First-principles data

| formula | symmetry | case | theory | vacuum work function [eV] |
|---|---|---|---|---|
| BaMg2AuSi | I4mm | (100) surface, 9.1 Å film | HSEsol | 3.2 |
| Ti5Pt4Pd | P4/mmm | (110) surface, 3.9 Å film | r2SCAN | 4.1 |